First-principles data

compound  space group  theory  bulk elastic modulus [GPa]
InAl₂Ga₂BP₆  Cm  MACE-MPA-0 (machine-learned potential)  83
Fe₁₃Co₃  P4/mmm  r²SCAN  194
K₂SrCr₂O₈  R3̄m  GGA-PBEsol  43
ZrNi₂Ge₃  I4/mmm  GGA-PBEsol  147
Si₃Ge₂C  Cmc2₁  r²SCAN  117
La₂C₂N₄ClF  Pm  r²SCAN  81
PtNi2Cu3Al6  I4mm  GGA-PBEsol  156
MnNiF₆  R3̄  GGA-PBEsol  37
ZnCoTe₂O₆  P2₁/c  PBE0  87
Y₂Ag₂MgGa₂  C2/m  PET-MAD-S 1.6 (machine-learned potential)  67
CoMgIn₃  Pm3̄m  r²SCAN  58
IrIn₂  Fm3̄m  GGA-PBEsol  121